Simulation summary

Q: What does GGA-PBEsol give for HfSi$_3$O$_8$ (space group C2/m)?
A: The length of lattice vector a is 8.568 angstrom, the unit-cell parameter b is 5.732 angstrom and the c-axis length is 4.353 angstrom.

Q: What does r2SCAN meta-GGA give for ScTaRu$_2$Si$_2$ (space group Pmn2$_1$)?
A: The length of lattice vector a is 4.007 angstrom, the unit-cell parameter b is 6.291 angstrom, the c-axis length is 7.240 angstrom, the crystal density is 8.811 g/cc, the mean nearest-neighbor separation is 2.524 angstrom and the mean Ta–neighbor distance (16 nearest neighbors) is 3.014 angstrom.

Q: What does r2SCAN meta-GGA give for Si replacing Bi in In$_2$Al$_2$P$_3$Bi (space group Pm) (1 in every 4 substituted)?
A: The length of lattice vector a is 5.945 angstrom, the unit-cell parameter b is 4.073 angstrom, the c-axis length is 8.283 angstrom, the doped-site bond distance d$_{avg}$, averaged over the 4 nearest neighbours is 2.484 angstrom and the atomic volume change ΔΩ/Ω$_0$ is -2.116 %.

Task: estimate the GGA-PBE result for Mg replacing Ag in YAgO$_2$ (space group P6$_3$/mmc) (1 in every 8, with +1.2% equibiaxial strain parallel to (0001) in the ordered crystal's frame).
Answer: length of lattice vector a 3.574 angstrom, c-axis length 12.35 angstrom, doped-site bond distance d$_{avg}$, averaged over the 2 nearest neighbours 1.943 angstrom and atomic volume change ΔΩ/Ω$_0$ -0.131 %

Q: What does GGA-PBE give for N replacing O (next to 2 Hf and 1 Sn) in HfSnO$_4$ (space group Cmmm) (1 in every 16 substituted)?
A: The length of lattice vector a is 6.869 angstrom, the unit-cell parameter b is 6.894 angstrom, the c-axis length is 3.238 angstrom, the doped-site bond distance d$_{avg}$, averaged over the 3 nearest neighbours is 2.146 angstrom and the atomic volume change ΔΩ/Ω$_0$ is 0.763 %.

Task: estimate the GGA-PBEsol result for a Ru substitutional in Pd (palladium) (space group Fm$\bar{3}$m) (1 in every 27 substituted).
Answer: length of lattice vector a 3.873 angstrom, doped-site bond distance d$_{avg}$, averaged over the 12 nearest neighbours 2.716 angstrom and atomic volume change ΔΩ/Ω$_0$ -0.288 %

Task: estimate the GGA-PBE result for AlBN$_2$ (space group Cm).
Answer: length of lattice vector a 11.40 angstrom, unit-cell parameter b 2.676 angstrom, c-axis length 4.903 angstrom, crystal density 3.090 g/cc, mean nearest-neighbor separation 1.592 angstrom and conventional unit cell angle β 108.9 deg

Q: What does GGA-PBEsol give for Ti replacing Zr in a sheet of HfZrN$_2$Cl$_2$ (1 in every 4 substituted)?
A: The length of lattice vector a is 3.543 angstrom, the z$_{max}$ − z$_{min}$ of the atomic positions is 6.159 angstrom, the doped-site bond distance d$_{avg}$, averaged over the 4 nearest neighbours is 1.990 angstrom and the change in the in-plane area per atom is -1.501 %.

Q: What does GGA-PBE give for SnSi$_2$Ge$_3$ (space group P3m1)?
A: The length of lattice vector a is 4.103 angstrom and the c-axis length is 10.11 angstrom.

Q: What does GGA-PBE give for Nb$_3$B$_2$ (space group P4/mbm)?
A: The length of lattice vector a is 6.212 angstrom and the c-axis length is 3.297 angstrom.
In experiments on Nb3B2 (P4/mbm), a = 6.185, c = 3.28 Å (tetragonal).

Task: estimate the r2SCAN meta-GGA result for Mn replacing Si (next to 4 Si) in Si$_5$C$_3$ (space group P$\bar{4}$3m) (1 in every 20 substituted).
Answer: length of lattice vector a 4.636 angstrom, doped-site bond distance d$_{avg}$, averaged over the 4 nearest neighbours 2.228 angstrom and atomic volume change ΔΩ/Ω$_0$ -0.546 %

Q: What does r2SCAN meta-GGA give for Ge substituting for Si in SrSi2 (space group P4132) (12.5% Ge)?
A: The length of lattice vector a is 6.566 angstrom, the doped-site bond distance d$_{avg}$, averaged over the 3 nearest neighbours is 2.464 angstrom and the atomic volume change ΔΩ/Ω$_0$ is 1.224 %.